Computed values

amorphous InGaZnO4, O atom (bonded to 2 In and 1 Ga; 3.03 Å from the defect) at interstitial H (charge +1; as a hydroxyl; nearest metals Zn at 2.3 Å, In at 2.5 Å, In at 2.6 Å, Ga at 2.8 Å and Zn at 3.0 Å) by HSE06 on r²SCAN geometries (remark: such values missed their lab check; a learned potential made the glass) → oxygen-17 quadrupolar coupling C_Q 5.27 MHz